Simulation summary

We ran r²SCAN on Y2BiThO4 (space group P4/mmm) and found that its least plasma energy over polarisations is 0.08 eV, its ratio of the second-greatest to the greatest of the three principal plasma energies is 1, its share of sunlight that a flat surface absorbs is 54 %, its transmittance of daylight through a film 10 nm thick is 94 %, its plasmonic quality −ε1/ε2 at 633 nm is 0.00 and its reflectance at 633 nm is 39 %.

When monoclinic titanium vanadium oxide (TiV2O6) (space group C2/m) is calculated with r²SCAN+U, with HSE06's ε∞, the static dielectric constant is 28.4.

We ran Boltzmann equation in r²SCAN+rVV10 on trigonal WSiP3 (space group P3m1) (temperature: 300) and found that its mean lattice thermal conductivity at 300 K by the Boltzmann equation in r2SCAN is 59.25 W/(m K), its lattice thermal conductivity in its worst direction at 300 K by the Boltzmann equation in r2SCAN is 2.41 W/(m K), its ratio of the lattice thermal conductivity in r2SCAN with dispersion forces at 300 K in the best direction to that in the worst is 36.4, its mean width of the phonons, as a share of their frequency, in r2SCAN with dispersion forces at 300 K is 0.2 % and its share of the lattice thermal conductivity that is tunnelling between modes at 300 K by the Boltzmann equation in r2SCAN is 0.00 %.

We ran r²SCAN+U on orthorhombic strontium vanadium oxide (Sr2VO4) (space group Pna21) and found that its density is 4.67 g/cm³ and its energy above competing phases is 8 meV/atom.

When orthorhombic HgZnSeS (space group I212121) is calculated with r²SCAN, the volume is 24.1 Å³/atom.

We ran r²SCAN+rVV10 on hexagonal TlSbPo2 (space group P63/mmc) and found that its volume is 35.5 Å³/atom.

When Be3CoS4 (space group P-43m) (temperature: 300, mass of: Co, mass: 65.4) is calculated with Boltzmann equation in r²SCAN, with Co's mass set to 65.4 (remark: without scattering by spins), the lattice thermal conductivity along b at 300 K by the Boltzmann equation in r2SCAN, with one element's mass changed is 51.98 W/(m K) and the lattice thermal conductivity along c at 300 K by the Boltzmann equation in r2SCAN, with one element's mass changed is 51.98 W/(m K).

We ran rev-vdW-DF2 on trigonal trifluorosulfonium tetrafluoroborate ((SF3)(BF4)) (space group P3m1) and found that its formation energy is -2.24 eV/atom. When (SF3)(BF4) (phase not stated) is measured, the formation enthalpy is -2025 kJ/mol (298 K).

When OsGeSi (space group P4mm) is calculated with GGA-PBEsol, the density is 10.50 g/cm³, the energy above competing phases is 203 meV/atom and the states at Fermi level is 0.183 per eV per atom.

When LaSn6Ru3IrTe6 (space group R3) is calculated with a fit to the RPA's screening (on r²SCAN's bands), the inverse range of the screening is 1.29 Å⁻¹.

When rhombohedral scandium indium oxide (Sc3InO6) (space group R3) is calculated with r²SCAN, the bulk modulus is 186 GPa.

We ran r²SCAN on cubic lutetium cadmium oxide (Lu2CdO4) (space group Fd-3m) and found that its formation energy is -3.06 eV/atom.